r²SCAN predicts that an O atom (bonded to 3 Ga; 2.71 Å from the defect) at an O vacancy (charge 0; the missing O was bonded to 2 Ga and 1 Zn; nearest metals Ga at 1.4 Å, Ga at 1.7 Å, Zn at 2.3 Å, Ga at 3.1 Å and Ga at 3.1 Å) in amorphous GaZnO_x (Ga/Zn = 2/1) (remark: such values missed their lab check; a learned potential made the glass) has a ¹⁷O C_Q of 4.66 MHz and an asymmetry parameter η of the electric field gradient tensor of 0.35.
HSE06 on r2SCAN geometries gives an O atom (bonded to 3 In and 1 Zn; 2.73 Å from the defect) at an O vacancy holding two H (charge +2; as one H on metal and a hydroxyl; the missing O was bonded to 2 In and 2 Zn; nearest metals Zn at 2.2 Å, In at 2.2 Å, Zn at 2.3 Å, In at 2.6 Å and In at 2.9 Å) in amorphous InZnO_x (In/Zn = 2/1) (remark: such values missed their lab check; a learned potential made the glass; includes a lasting rearrangement of the glass) a ¹⁷O C_Q of 1.67 MHz.
HSE06 on r2SCAN geometries gives an O atom (bonded to 3 In; 2.55 Å from the defect) at an O vacancy holding one H (charge +1; as H on metal; the missing O was bonded to 4 In; nearest metals In at 2.1 Å, In at 2.2 Å, In at 2.2 Å, In at 2.4 Å and In at 3.8 Å) in amorphous InZnO_x (In/Zn = 5/1) (remark: such values missed their lab check; a learned potential made the glass; includes a lasting rearrangement of the glass) a ¹⁷O C_Q of 5.89 MHz.
r²SCAN gives an O atom (bonded to 3 In and 1 Ga; 3.69 Å from the defect) at interstitial H (charge +1; as a hydroxyl; nearest metals Zn at 2.2 Å, In at 2.4 Å, In at 2.6 Å, Ga at 2.6 Å and In at 2.9 Å) in amorphous In-Ga-Zn-O (In:Ga:Zn = 3:1:1) (remark: such values missed their lab check; a learned potential made the glass) a ¹⁷O C_Q of 3.19 MHz and an asymmetry parameter η of the electric field gradient tensor of 0.73.
r²SCAN gives an O atom (bonded to 2 In and 2 Ga; 3.16 Å from the defect) at an O vacancy (charge 0; the missing O was bonded to 3 Ga; nearest metals Ga at 1.4 Å, Ga at 1.6 Å, Ga at 2.3 Å, In at 3.2 Å and In at 3.7 Å) in amorphous InGaO_x (In/Ga = 1/2) (remark: such values missed their lab check; a learned potential made the glass; includes a lasting rearrangement of the glass) a ¹⁷O C_Q of 3.30 MHz and an asymmetry parameter η of the electric field gradient tensor of 0.52.
HSE06 on r2SCAN geometries predicts that an O atom (bonded to 1 In and 2 Ga; 3.81 Å from the defect) at interstitial H (charge -1; as H on metal; nearest metals Zn at 1.7 Å, Ga at 1.8 Å, In at 2.6 Å, Ga at 3.0 Å and Zn at 3.0 Å) in amorphous In-Ga-Zn-O (In:Ga:Zn = 2:1:3) (remark: such values missed their lab check; a learned potential made the glass; usually not the lowest form at this charge) has a ¹⁷O C_Q of 4.81 MHz.
HSE06 on r2SCAN geometries gives an O atom (bonded to 3 Ga at 1.82 to 1.93 Å) in amorphous In-Ga-Zn-O (In:Ga:Zn = 1:4:1) (defect-free, quenched sample 8) (remark: such values missed their lab check; a learned potential made the glass) a ¹⁷O C_Q of 4.96 MHz.
HSE06 on r2SCAN geometries predicts that an O atom (bonded to 3 Ga at 1.85 to 1.90 Å) (the 3rd highest in coupling of 3 such) in amorphous In-Ga oxide (In:Ga = 1:5) (defect-free, quenched sample 7) (remark: such values missed their lab check; a learned potential made the glass) has a ¹⁷O C_Q of 5.54 MHz.
HSE06 on r2SCAN geometries gives an O atom (bonded to 1 In, 1 Ga and 2 Zn; 3.52 Å from the defect) at an O vacancy holding two H (charge +2; as one H on metal and a hydroxyl; the missing O was bonded to 4 Zn; nearest metals Zn at 1.9 Å, Zn at 1.9 Å, Zn at 2.0 Å, Zn at 2.0 Å and Ga at 3.6 Å) in amorphous In-Ga-Zn oxide (In:Ga:Zn = 5:1:6) (remark: such values missed their lab check; a learned potential made the glass) a ¹⁷O C_Q of 2.95 MHz.
LAK on r2SCAN geometries predicts that an O atom (bonded to 1 In and 2 Ga; 2.44 Å from the defect) at an O vacancy holding two H (charge 0; as two H on metals; the missing O was bonded to 1 In and 2 Ga; nearest metals In at 1.9 Å, Ga at 2.0 Å, Ga at 2.5 Å, Ga at 3.2 Å and Ga at 3.6 Å) in amorphous In-Ga-Zn oxide (In:Ga:Zn = 2:3:1) (remark: such values missed their lab check; a learned potential made the glass; includes a lasting rearrangement of the glass) has a ¹⁷O C_Q of 4.70 MHz.
r²SCAN gives an O atom (bonded to 2 Ga and 1 Zn; 2.84 Å from the defect) at interstitial H (charge +1; as a hydroxyl; nearest metals Zn at 2.5 Å, Zn at 2.5 Å, In at 2.7 Å, In at 2.7 Å and In at 2.7 Å) in amorphous In-Ga-Zn oxide (In:Ga:Zn = 1:1:2) (remark: such values missed their lab check; a learned potential made the glass; includes a lasting rearrangement of the glass) a ¹⁷O C_Q of 4.65 MHz and an asymmetry parameter η of the electric field gradient tensor of 0.58.
HSE06 on r2SCAN geometries predicts that an O atom (bonded to 1 In and 2 Ga at 1.85 to 2.18 Å) in amorphous In-Ga-Zn-O (In:Ga:Zn = 1:2:1) (defect-free, quenched sample 6) (remark: such values missed their lab check; a learned potential made the glass) has a ¹⁷O C_Q of 5.91 MHz.
HSE06 on r2SCAN geometries predicts that an O atom (of a hydroxyl; neighbours Ga at 1.99 Å (which has 4 O), In at 2.25 Å (5 O), In at 2.30 Å (6 O); H at 1.025 Å; 1.02 Å from the defect) at interstitial H (charge -1; as a hydroxyl; nearest metals In at 2.6 Å, In at 2.7 Å, Ga at 2.7 Å, In at 2.8 Å and In at 3.0 Å) in amorphous In-Ga-Zn oxide (In:Ga:Zn = 2:1:2) (remark: such values missed their lab check; a learned potential made the glass; it may ionize in a larger cell; metals trap two of the electrons, and in HSE06 such forms are almost never as stable as charge +1; includes a lasting rearrangement of the glass) has a ¹⁷O C_Q of -3.22 MHz and an asymmetry parameter η of the electric field gradient tensor of 0.83.
LAK on r2SCAN geometries predicts that an O atom (bonded to 2 In and 1 Ga; 2.87 Å from the defect) at an O vacancy holding two H (charge +2; as one H on metal and a hydroxyl; the missing O was bonded to 3 In and 1 Ga; nearest metals Ga at 2.0 Å, In at 2.1 Å, In at 2.2 Å, In at 2.4 Å and In at 3.6 Å) in amorphous InGaO_x (In/Ga = 3/1) (remark: such values missed their lab check; a learned potential made the glass) has a ¹⁷O C_Q of 5.87 MHz.
LAK on r2SCAN geometries gives an O atom (bonded to 2 Ga and 1 Zn; 3.07 Å from the defect) at an O vacancy holding one H (charge +1; as H on metal; the missing O was bonded to 2 Ga and 1 Zn; nearest metals Ga at 1.8 Å, Zn at 2.0 Å, Ga at 3.1 Å, Ga at 3.5 Å and Zn at 3.6 Å) in amorphous GaZnO_x (Ga/Zn = 1/1) (remark: such values missed their lab check; a learned potential made the glass) a ¹⁷O C_Q of 4.29 MHz.
HSE06 on r2SCAN geometries gives an O atom (bonded to 3 In at 2.05 to 2.19 Å) in amorphous In-Ga-Zn oxide (In:Ga:Zn = 10:1:1) (defect-free, quenched sample 6) (remark: such values missed their lab check; a learned potential made the glass) a ¹⁷O C_Q of 3.56 MHz.